Mg2CdZnSe4 in No. 8 by r2SCAN+D3(BJ)-ATM => mean electron mass 0.17 m_e
cesium hexafluoroscandate in No. 87 by r²SCAN => mean electron mass 0.48 m_e
YCuS2 in No. 113 by optB88-vdW => mean electron mass 0.37 m_e
LaTlS2 in No. 166 by GGA-PBEsol (remark: doubtful: two programs disagree under PBEsol) => mean electron mass 1.07 m_e
InSiO3 in P-31m by r2SCAN+D3(BJ)-ATM => mean electron mass 0.36 m_e
Mg3PCl3 in No. 221 by TASK => mean electron mass 0.40 m_e
Cs2WO4 in I-42m by HSE12 => mean electron mass 0.62 m_e
CdY2O4 in Cmcm by r2SCAN+D3(BJ) => mean electron mass 0.41 m_e
Cs2Li2HfSe4 in No. 21 by vdW-DF2 => mean electron mass 1.16 m_e
TlAuI2 in C2/m by WC => mean electron mass 0.50 m_e
Sc2AlN3 in No. 59 by HSE06 => mean electron mass 0.35 m_e
BaPdO3 in No. 194 by WC => mean electron mass 0.94 m_e
CsLi2AsBr6 in R-3 by r2SCAN+D3(BJ) (remark: doubtful) => mean electron mass 0.95 m_e
BaSr2CaO4 in No. 65 by PBEsol+D3(BJ) => mean electron mass 0.51 m_e
AgIn4AlTe8 in No. 111 by r²SCAN => mean electron mass 0.14 m_e
KScSSe in No. 156 by r²SCAN (remark: doubtful) => mean electron mass 1.13 m_e
PbZn3SSe3 in No. 156 by r²SCAN => mean electron mass 0.81 m_e
cubic perovskite BaSiO3 in Pm-3m by optPBE-vdW => mean electron mass 0.20 m_e
Al2S2Se in No. 109 by GGA-PBEsol => mean electron mass 0.36 m_e
half-Heusler TaIrGe by GGA-PBEsol => mean electron mass 0.26 m_e
Mg4TaNbN6 in Cm by LDA => mean electron mass 0.89 m_e
TiSi4C5 in No. 156 by AK13 => mean electron mass 0.53 m_e
SrBaO4 in No. 12 by MVS => mean electron mass 0.58 m_e
CuAlSnS4 in No. 82 by r²SCAN => mean electron mass 0.28 m_e
LiScSTe in No. 9 by vdW-DF3-opt1 => mean electron mass 1.17 m_e
LiMg2NS in No. 123 by WC => mean electron mass 0.20 m_e
Sr2BiNbO6 in R-3 by HLE17 => mean electron mass 0.66 m_e
CsTiO6Cl in No. 149 by r2SCAN+D3(BJ) => mean electron mass 0.86 m_e
Hg2Cd4S3Se3 in P3m1 by r2SCAN+D4 => mean electron mass 0.06 m_e
Rb2ThAu2Se4 in No. 12 by GGA-PBEsol (remark: doubtful: this method may have relaxed the cell to another structure than the given one) => mean electron mass 0.22 m_e
AgRhS2 in R-3m by r²SCAN => mean electron mass 0.30 m_e
Ba2AgAuO4 in C2/m by HSE06 => mean electron mass 0.72 m_e